{"compound": "(101)-oriented alpha-cristobalite SiO2 with 4.9 Q3 Si-OH surface sites per nm²", "system": "band of the O-H stretch of weakly hydrogen-bonded OH bonded to Al and Si (one mode per cell) at the reacting site before the step Al-O-H* + HfCl4 → Al-O-HfCl3* + HCl (earlier: AlMe3 monomer binds at O-H and loses Me as CH4, then H2O replaces the grafted group's Me with OH, releasing CH4 (twice)), 1.6 nm² cell", "method": "r²SCAN+rVV10", "remark": "such values missed their lab check in r2SCAN+rVV10", "harmonic frequency [cm-1]": 3592, "harmonic frequency ω of the deuterated analog (D for H) [cm-1]": 2615}